First-principles data

| Crystal | Space group | Method | Remark | Result |
|---|---|---|---|---|
| Mo<sub>3</sub>Sr<sub>2</sub>Ba<sub>2</sub>O<sub>10</sub> | I4/mmm, tetragonal | r2SCAN+rVV10 | - | maximum local magnetic moment 0.86 μ_B; saturation magnetic polarisation J<sub>s</sub> 0.00 T; magnitude of the spin polarisation P at the Fermi energy 0.0 % |
| CaNi2B2 | I4/mmm | r2SCAN | - | maximum local magnetic moment 0.20 μ_B; saturation magnetic polarisation J<sub>s</sub> 0.09 T; magnitude of the spin polarisation P at the Fermi energy 9 %; energy change from FM to the most stable non-FM ordering -0.2 meV per magnetic atom |
| InScLa<sub>2</sub> | Fm-3m, cubic | PBE | - | maximum local magnetic moment 0.32 μ_B; saturation magnetic polarisation J<sub>s</sub> 0.07 T; magnitude of the spin polarisation P at the Fermi energy 30 %; energy change from FM to the most stable non-FM ordering 1.7 meV per magnetic atom |
| Nb6VS8 | P2/m | r2SCAN | - | maximum local magnetic moment 2.11 μ_B; saturation magnetic polarisation J<sub>s</sub> 0.00 T; magnitude of the spin polarisation P at the Fermi energy 0.0 %; energy change from FM to the most stable non-FM ordering -173 meV per magnetic atom |
| Co<sub>2</sub>S | Fm-3m, cubic | PBE | - | maximum local magnetic moment 0.14 μ_B; saturation magnetic polarisation J<sub>s</sub> 0.09 T; magnitude of the spin polarisation P at the Fermi energy 62 %; energy change from FM to the most stable non-FM ordering 1 meV per magnetic atom |
| NiV3S6 | P-1 | r2SCAN | - | maximum local magnetic moment 1.49 μ_B; saturation magnetic polarisation J<sub>s</sub> 0.21 T; magnitude of the spin polarisation P at the Fermi energy 100 % |
| AlNi<sub>3</sub>Pu<sub>2</sub> | R-3m, rhombohedral | r2SCAN | - | maximum local magnetic moment 4.61 μ_B; saturation magnetic polarisation J<sub>s</sub> 0.00 T; magnitude of the spin polarisation P at the Fermi energy 0.0 %; energy change from FM to the most stable non-FM ordering -57 meV per magnetic atom |
| YLa<sub>3</sub>Sb<sub>2</sub> | P-4m2, tetragonal | r2SCAN+rVV10 | - | maximum local magnetic moment 0.16 μ_B; saturation magnetic polarisation J<sub>s</sub> 0.03 T; energy change from FM to the most stable non-FM ordering 3 meV per magnetic atom |
| SrLa2Cu2O6 | I4/mmm | r2SCAN | - | maximum local magnetic moment 0.49 μ_B; saturation magnetic polarisation J<sub>s</sub> 0.00 T; energy change from FM to the most stable non-FM ordering -72 meV per magnetic atom |
| Pt<sub>4</sub>Gd<sub>3</sub>Ba | Pmmn, orthorhombic | BEEF-vdW | the magnetic order is undecided | maximum local magnetic moment 6.97 μ_B; saturation magnetic polarisation J<sub>s</sub> 1.23 T; magnitude of the spin polarisation P at the Fermi energy 15 %; energy change from FM to the most stable non-FM ordering 2 meV per magnetic atom |
| TaO3 | Pm-3m | r2SCAN | - | maximum local magnetic moment 0.35 μ_B; saturation magnetic polarisation J<sub>s</sub> 0.19 T; magnitude of the spin polarisation P at the Fermi energy 100 %; energy change from FM to the most stable non-FM ordering 25.1 meV per magnetic atom |
| InMn<sub>3</sub>C | Pm-3m, cubic | PBEsol | - | maximum local magnetic moment 1.28 μ_B; saturation magnetic polarisation J<sub>s</sub> 0.86 T; magnitude of the spin polarisation P at the Fermi energy 38 %; energy change from FM to the most stable non-FM ordering 12 meV per magnetic atom |
| CrOF | Pmmn, orthorhombic | r2SCAN+U+rVV10 | - | maximum local magnetic moment 2.45 μ_B; saturation magnetic polarisation J<sub>s</sub> 0.00 T; energy change from FM to the most stable non-FM ordering -1 meV per magnetic atom |
| Fe<sub>12</sub>HgO<sub>13</sub>Cl<sub>12</sub> | Pm, monoclinic | r2SCAN+U+rVV10 | - | maximum local magnetic moment 3.91 μ_B; saturation magnetic polarisation J<sub>s</sub> 0.00 T; energy change from FM to the most stable non-FM ordering -109 meV per magnetic atom |
| Sc<sub>2</sub>Sb | P4/nmm, tetragonal | r2SCAN+rVV10 | the magnetic order is undecided | maximum local magnetic moment 0.31 μ_B; saturation magnetic polarisation J<sub>s</sub> 0.07 T; magnitude of the spin polarisation P at the Fermi energy 11 %; energy change from FM to the most stable non-FM ordering 2 meV per magnetic atom |
| Ba2BiMgO6 | Fm-3m | r2SCAN | - | maximum local magnetic moment 0.17 μ_B; saturation magnetic polarisation J<sub>s</sub> 0.08 T; magnitude of the spin polarisation P at the Fermi energy 100 %; energy change from FM to the most stable non-FM ordering 8 meV per magnetic atom |
| Y3Ta2Si3 | P63/mcm | r2SCAN | the magnetic order is undecided | maximum local magnetic moment 0.03 μ_B; saturation magnetic polarisation J<sub>s</sub> 0.03 T; magnitude of the spin polarisation P at the Fermi energy 17 % |
| BaCu2MnO6 | R-3 | r2SCAN+U | the magnetic order is undecided | maximum local magnetic moment 2.69 μ_B; saturation magnetic polarisation J<sub>s</sub> 0.09 T; energy change from FM to the most stable non-FM ordering -46 meV per magnetic atom |
| Sn<sub>4</sub>Sc<sub>4</sub>Ba<sub>3</sub> | I4/mmm, tetragonal | r2SCAN | - | maximum local magnetic moment 0.33 μ_B; saturation magnetic polarisation J<sub>s</sub> 0.00 T; magnitude of the spin polarisation P at the Fermi energy 0.0 %; energy change from FM to the most stable non-FM ordering -14 meV per magnetic atom |
| Gd2Ir6B | Fm-3m | r2SCAN | the magnetic order is undecided | maximum local magnetic moment 7.00 μ_B; saturation magnetic polarisation J<sub>s</sub> 0.00 T; magnitude of the spin polarisation P at the Fermi energy 0.0 %; energy change from FM to the most stable non-FM ordering -2 meV per magnetic atom |
| PtTiH | P4/nmm, tetragonal | r2SCAN | the magnetic order is undecided | maximum local magnetic moment 0.29 μ_B; saturation magnetic polarisation J<sub>s</sub> 0.18 T; magnitude of the spin polarisation P at the Fermi energy 22 %; energy change from FM to the most stable non-FM ordering 1.8 meV per magnetic atom |
| Rh<sub>3</sub>ThSi<sub>2</sub> | P6/mmm, hexagonal | r2SCAN+rVV10 | - | maximum local magnetic moment 0.09 μ_B; saturation magnetic polarisation J<sub>s</sub> 0.03 T; magnitude of the spin polarisation P at the Fermi energy 15 %; energy change from FM to the most stable non-FM ordering 12.4 meV per magnetic atom |
| Pt<sub>3</sub>PaGe | P4/nmm, tetragonal | r2SCAN | the magnetic order is undecided | maximum local magnetic moment 0.33 μ_B; saturation magnetic polarisation J<sub>s</sub> 0.06 T; magnitude of the spin polarisation P at the Fermi energy 8 %; energy change from FM to the most stable non-FM ordering 3 meV per magnetic atom |
| Al<sub>3</sub>USi | P2/m, monoclinic | r2SCAN | - | maximum local magnetic moment 2.12 μ_B; saturation magnetic polarisation J<sub>s</sub> 0.00 T; magnitude of the spin polarisation P at the Fermi energy 0.0 %; energy change from FM to the most stable non-FM ordering -96 meV per magnetic atom |